Calculated properties

orthorhombic Ca$_{2}$MgP$_{2}$ (space group Cmc2$_{1}$, No. 36)
functional: r²SCAN
ρ$_{calc}$: 2.34 g/cm³
E$_{compound}$ − E$_{competing}$ phases: -9 meV per atom
energy of cohesion: 3.78 eV atom⁻¹

CsSrAs (space group Pnma)
functional: r2SCAN+rVV10
ρ$_{calc}$: 4.44 g/cm³
E$_{compound}$ − E$_{competing}$ phases: 10 meV per atom
energy of cohesion: 2.94 eV atom⁻¹